DFT results

tin(IV) selenide (space group P2/m), (001) surface plane by r2SCAN+rVV10 => surface energy σ 0.2 J/m²
Li4Zn2GaNbS8 (space group P-42m), (110) surface plane by r2SCAN meta-GGA => surface energy σ 0.3 J/m²
CsTi3Sb3 (space group C2/m) by r2SCAN+rVV10 => ρ 5.74 g cm⁻³, energy relative to competing phases 27 meV atom⁻¹, cohesive energy E_c 3.99 eV per atom, density of states at the Fermi level 0.50 per eV per atom
W3C2 (space group P63/mmc) by r2SCAN meta-GGA => bulk elastic modulus 361 GPa
Na2NbI6 (space group R-3) by r2SCAN+rVV10 => G-modulus 6 GPa, modulus of elasticity 16 GPa
BiAl2O3F3 (space group P31m) by HSE06 hybrid DFT => calculated lowest direct bandgap 6.38 eV
Ba3SnSi3Se (space group Pnma), (100) surface plane by r2SCAN+rVV10 (remark: perhaps lowered by a distortion) => surface energy σ 0.6 J/m²
KThAsSe (space group R3m), elements: metals by r2SCAN meta-GGA => E_form of the lowest-energy stoichiometric antisite pair 2.27 eV
Ir8ZnAl7 (space group Pm-3m), interstitial H by r2SCAN meta-GGA => binding energy (BE) of one additional H atom -1.47 eV, volume change on inserting one H atom 4.7 Å³, Δμ_tot of the cell upon incorporation of a single H atom 0.00 μB
MgAs2N4 (space group R-3) by r2SCAN meta-GGA => calculated E_gap 2.9 eV
V3Co2B4 (space group Immm) by r2SCAN meta-GGA => total magnetic moment per atom 0.0 Bohr magnetons per atom
SrPbSe2 (space group I41/amd) by r2SCAN+rVV10 => ρ 6.32 g cm⁻³, cohesive energy E_c 4.14 eV per atom
In7GeCAs7S32 (space group P1) by r2SCAN meta-GGA => atomic volume 26 Å³/atom
Pd6GaSb (space group P4/mmm) by r2SCAN meta-GGA => G-modulus 56 GPa, modulus of elasticity 152 GPa
antimony selenide bromide (space group P321) by r2SCAN+D4 => total magnetic moment per atom 0.0 Bohr magnetons per atom
Ta4GeC2Sb2 (space group P-6m2) by r2SCAN meta-GGA => ρ 11.00 g cm⁻³, energy relative to competing phases 55 meV atom⁻¹, cohesive energy E_c 6.65 eV per atom, density of states at the Fermi level 0.33 per eV per atom